[GGA-PBE] hexagonal CuTi (P-6m2), (11-20) slab, d_slab = 8.1 Å: specific surface energy = 1.5 J m⁻²
[revPBE] monoclinic Sc4YN5 (C2/m), (100) slab, d_slab = 4.7 Å (remark: doubtful: it includes the strain energy of another functional's geometry): specific surface energy = 3.1 J m⁻²
[GGA-PBEsol] rhombohedral AlInS3 (R3c), (11-20) slab, d_slab = 9.5 Å (remark: doubtful: it includes the strain energy of another functional's geometry): specific surface energy = 0.5 J m⁻²
[rigid-ion Morse (force field)] MgSn2O5 (Cmcm), (001) surface, 5.1 Å film: specific surface energy = 2.0 J m⁻²
[GGA-PBEsol] NbSiC2 (R3m), (11-20) surface, 6.4 Å film: specific surface energy = 1.9 J m⁻²
[GGA-PBE] Ga3Al2Sb5 (R3m), (11-20) surface, 6.6 Å film: specific surface energy = 0.5 J m⁻²
[AM05] trigonal CrAgTe2 (P-3m1), (11-20) slab, d_slab = 6.3 Å (remark: doubtful: it includes the strain energy of another functional's geometry): specific surface energy = 0.6 J m⁻²
[r²SCAN] rhombohedral InBNSb (R3m), (11-20) slab, d_slab = 7.2 Å: specific surface energy = 0.5 J m⁻²
[LDA] orthorhombic NaKTe (Pnma), (001) slab, d_slab = 4.6 Å (remark: doubtful: it includes the strain energy of another functional's geometry): specific surface energy = 0.3 J m⁻²
[GGA-PBEsol] hexagonal tungsten mononitride (P-6m2), (11-20) slab, d_slab = 7.1 Å: specific surface energy = 2.1 J m⁻²
[PBE+D3] orthorhombic Zn2MgO3 (Imm2), (010) slab, d_slab = 19.6 Å (remark: doubtful: it includes the strain energy of another functional's geometry): specific surface energy = 1.2 J m⁻²
[SevenNet-l3i5+D3(BJ) (machine-learned potential)] monoclinic AlGa3N4 (Cm), (010) slab, d_slab = 6.4 Å: specific surface energy = 2.1 J m⁻²
[r²SCAN] clinopyroxene magnesium metagermanate (C2/c), (001) slab, d_slab = 10.2 Å (remark: doubtful: it includes the strain energy of another functional's geometry): specific surface energy = 1.3 J m⁻²
[GGA-PBE] rhombohedral AlIn4P3Sb2 (R3m), (010) slab, d_slab = 8.6 Å (remark: doubtful: it includes the strain energy of another functional's geometry): specific surface energy = 0.5 J m⁻²
[PET-OMAD-S (machine-learned potential)] WC-type niobium nitride (P-6m2), (11-20) slab, d_slab = 7.3 Å: specific surface energy = 2.8 J m⁻²
[PET-OMat-S (machine-learned potential)] hexagonal gallium selenide (P6_3/mmc), (11-20) slab, d_slab = 3.8 Å (remark: doubtful): specific surface energy = 0.1 J m⁻²
[MACE-MPA-0 (machine-learned potential)] monoclinic La4S5O (Cm), (010) slab, d_slab = 8.6 Å: specific surface energy = 0.6 J m⁻²
[GGA-PBE] alpha-nickel(II) sulfide, (10-10) slab, d_slab = 9.0 Å: specific surface energy = 0.4 J m⁻²
[MS2] SiTiN2 (R-3m), (11-20) surface, 8.3 Å film (remark: doubtful: it includes the strain energy of another functional's geometry): specific surface energy = 2.5 J m⁻²
[GGA-PBEsol] ZrTiO4 (Pmma), (100) surface, 7.8 Å film: specific surface energy = 0.8 J m⁻²
[LDA] FeB-type titanium monoboride, (001) slab, d_slab = 4.5 Å: specific surface energy = 3.5 J m⁻²
[GGA-PBE] face-centered cubic titanium, (110) slab, d_slab = 14.3 Å (remark: doubtful: it includes the strain energy of another functional's geometry): specific surface energy = 1.9 J m⁻² [measured: Ti (phase not stated): mean surface energy 1.7 J/m² (high temperature, printed temperature unit doubtful)]
[GGA-PBEsol] cubic tin ditelluride (Pa-3), (001) slab, d_slab = 3.7 Å: specific surface energy = 0.3 J m⁻²
[GGA-PBEsol] trigonal GaCuOS (P3m1), (11-20) slab, d_slab = 3.5 Å: specific surface energy = 0.0 J m⁻²